DFT results

## orthorhombic Cu$_{5}$PtZn$_{6}$ (Immm)
SG4 results
remark: doubtful: it includes the strain energy of another functional's geometry
ΔE$_{f}$: -0.18 eV/atom

## orthorhombic Pd$_{2}$V(100) surface (Immm), 9.4 Å thick layer
GGA-PBEsol results
vacuum work function: 4.47 eV

## cubic CrH$_{6}$K$_{3}$(110) surface (Fm$\bar{3}$m), 5.9 Å thick layer
r²SCAN results
magnetization M: 0.30 μ_B/atom

## KMnCl3 (I4/mcm)
r²SCAN results
maximum atom-resolved spin moment: 4.506 Bohr magnetons
lab value: KMnCl3 (α, Pnma): ordered moment = 4.6 μB (for Mn)

## α-FeSi$_{2}$, osmium replacing iron ($\mathrm{Os_{Fe}}$), 1 out of 8
TM results
ΔE$_{sub}$: 0.85 eV

## Hf3Cu2Al7 (C2/m), Pd substituting for Cu, 1 in 6
BEEF-vdW results
remark: doubtful: it includes the strain energy of another functional's geometry
ΔE$_{sub}$: -1.44 eV

## InMoO4F (C2/m), As substituting for O (site 3 of 3), 1 in 16
r²SCAN results
net spin magnetic moment per cell: 1 Bohr magnetons
maximum atom-resolved spin moment: 0.418 Bohr magnetons

## orthorhombic AlGa$_{2}$InP$_{4}$ (Pmm2), neutral gallium on the aluminum site ($\mathrm{Ga_{Al}}$), 32 atoms/cell
HSE results
calculated max. energy gap near E$_{F}$: 2.243 eV
calculated energy gap between occupied and unoccupied states: 2.243 eV

## Mg2SiO4 (P-3m1), Ni substituting for Si, 1 in 6
r²SCAN results
net spin magnetic moment per cell: 4 Bohr magnetons
maximum atom-resolved spin moment: 2.017 Bohr magnetons

## MgZnSi2P4 (I-4)
PET-OMat-S (machine-learned potential) results
Voigt–Reuss–Hill shear modulus: 43.16 GPa
isotropic Young's modulus in the Voigt–Reuss–Hill (VRH) scheme: 109.0 GPa
C11: 118.8 GPa
C12: 53.38 GPa
C13: 59.00 GPa
C33: 109.5 GPa

## ZrNi4In (F-43m), Au substituting for Ni, 1 in 16
vdW-DF-C09 results
average DOS within approximately ±0.4 eV of the Fermi level: 0.847 states/eV per atom

## In3NP2 (P3m1), neutral In vacancy (next to 1 N), under +0.8% of biaxial strain in the (0001) plane ({111} on the underlying cubic axes), 24-atom cell
GGA-PBEsol results
remark: doubtful
maximum atom-resolved spin moment: 0.566 Bohr magnetons